At the r2SCAN+rVV10 level, KHoS2(0001) (R-3m) with a W(111) (Pm-3n) overlayer shows a minimum interfacial distance of 3.46 Å and an interface dipole (ID) of 2.61 eV.
According to r2SCAN+rVV10, InSb(110) (F-43m) with a TaN(10-10) (P-62m) overlayer has a minimum interfacial distance of 2.27 Å and an interface dipole (ID) of 0.05 eV.